Simulation summary

compound & symmetry & functional & mean Bader charge (Co) [e] & mean Bader charge (Ge) [e] & mean Bader charge (Si) [e] \\
\hline
tetragonal ordered Co$_{3}$Ge$_{0.5}$Si$_{0.5}$ & P4/mmm & r2SCAN meta-GGA & -0.03 & 0.00 & 0.19 \\